ZrVI6 (#162), Se atom occupying an I lattice site, 1 in 18
functional: HSE06+D3(BJ)
remark: not the ground state
computed widest gap near the Fermi level: 1.589 eV
computed gap between filled and empty levels: 1.589 eV
net spin moment of the cell: 8 μB
largest spin moment on one atom: 2.588 μB

CsMnCl3 (R3m), In substituting for Mn (site 2 of 3), 1 in 6
functional: LDA
remark: doubtful: the moment doesn't fit the electron count, so bands are partly filled on this k-mesh
net spin moment of the cell: 5.778 μB
largest spin moment on one atom: 4.306 μB

BaSn2Te3 (#2)
functional: PBEsol
remark: doubtful
mean electron mass: 0.16 m_e

LuAu3 (Pmmn), (100) surface, 4.9 Å film
functional: BEEF-vdW
work function: 4.54 eV

Ag2SnS2Se (Cmc21)
functional: HISS+SOC
computed smallest direct gap: 1.572 eV

ZrSnS3Se (#44), Pb atom occupying a Sn lattice site, 1 in 4
functional: r²SCAN
lattice constant a: 7.436 Å
lattice constant b: 7.540 Å
lattice constant c: 10.77 Å
mean distance from the doped site to its 6 nearest neighbours: 2.768 Å
change in volume per atom: 1.710 %

Zr5P2Se4 (#12), Hf atom occupying a Zr lattice site (site 1 of 3), 1 in 15
functional: rev-vdW-DF2
remark: doubtful: it includes the strain energy of another functional's geometry
substitution energy: 0.47 eV

CdHg2SSeTe (#44)
functional: Stillinger-Weber (force field)
volume: 28.6 Å³/atom

MgScHf (#129), (100)-oriented surface, 6.3 Å film
functional: PBEsol
remark: doubtful
density of states within about 0.2 eV of the Fermi level: 1.390 states/eV per atom

HfZrSn2Se8 (#164), I atom occupying a Se lattice site (site 2 of 4), 1 in 24
functional: B1WC
computed gap between filled and empty levels: 0.000 eV

Ag2TeI6, Sb atom occupying a Te lattice site in a sheet, 1 in 4
functional: HSE06
substitution energy: -0.27 eV

AgInSeTe (#9), (010)-oriented surface, 8.8 Å film
functional: PBEsol
electron affinity: 4.32 eV

stannite Cu2HgSnSe4 (I-42m), Nb substituting for Sn, 1 in 4
functional: r²SCAN
substitution energy: -0.39 eV

Sr2LaFe3O9 (#164)
functional: BEEF-vdW
volume: 11.7 Å³/atom

ordered Ag3In0.5Al0.5 (#148), (11-20)-oriented surface, 11.5 Å film
functional: SOGGA
computed band gap: 0.00 eV

CaTl2Br4 (#12), (100)-oriented surface, 12.2 Å film
functional: HISS
ionization energy: 7.16 eV